Formula & Symmetry & System & Theory & Result \\
\hline
WMoS3Te & P3m1 & +3% biaxial strain in the (0001) plane & PBE+D3(BJ) & frequency of the lowest Γ-point optical mode (negative values denote imaginary frequencies) 32.14 cm-1 \\
Ti2GeO6 & C222 & - & GGA-PBEsol & formation energy -2.57 eV/atom \\